{"compound": "the reactant complex of the gas-phase oxidative addition Cu(acac) + HCl → CuH(acac)Cl", "system": "singlet; acac: acetylacetonate", "method": "ωB97X-D3(BJ)", "Cl-H bond length (bond that breaks during the reaction) [Å]": 1.30, "Mayer bond order of the Cl–H bond broken in the reaction": 0.91, "copper–chlorine distance for the bond that the reaction forms [Å]": 2.31, "Mayer bond order of the new Cu–Cl bond made by the reaction": 0.43, "copper–hydrogen distance for the bond that the reaction forms [Å]": 2.43, "Mayer bond order of the new Cu–H bond made by the reaction": 0.00}